Computed values

crystal & space group & method & result \\
\hline
Ga$_{5}$P$_{2}$AsSb$_{2}$ & R3m, No. 160 & MACE-MPA-0 (machine-learned potential) & lowest optical phonon at the zone centre (negative if imaginary) 36.23 cm⁻¹ \\
dibarium silicate & Fddd, No. 70 & r²SCAN+D3(BJ)-ATM & calculated smallest direct gap 4.833 eV \\